LuNi2B2C(100) surface [#139], 6.9 Å film / AM05 / E_vac − EF 4.0 eV
LaRhGe3(100) surface [#107], 8.8 Å film / WC / E_vac − EF 4.0 eV